- Hf2ZrTi3N6 (C2/m), +1.6% uniaxial strain along [100]: HSE03+SOC mean atomic volume 10.6 Å³/atom
- Ag3AuTi2 (P4mm): r2SCAN formation energy per atom -0.09 eV atom⁻¹